{"compound": "Ga1 In1 O4 Zn1", "space_group": "#160", "system": "Ge_In defect, ordered structure, +1 charge state", "method": "DFT (PBEsol)", "remark": "its small supercell probably lowers the symmetry", "distance from Ge to O (the 2 nearest O) [Å]": 1.97, "stretching force constant between Ge and O (the 2 nearest O) [eV/Å²]": 3.6, "distance from Ge to O (the 3rd to 5th nearest O) [Å]": 1.98, "stretching force constant between Ge and O (the 3rd to 5th nearest O) [eV/Å²]": 3.2, "distance from Ge to O (the 6th nearest O) [Å]": 1.99, "stretching force constant between Ge and O (the 6th nearest O) [eV/Å²]": 2.5}